{"formula": "Ta-Ti-In compound Ta₃Ti₃In₂", "sg": "I4mm, tetragonal", "xc": "MACE-MPA-0 (machine-learned potential)", "G_Hill [GPa]": 44.95, "Young's modulus (Voigt–Reuss–Hill average) [GPa]": 121.2, "C11 [GPa]": 205.8, "C12 [GPa]": 89.17, "C13 [GPa]": 101.0, "C33 [GPa]": 199.8}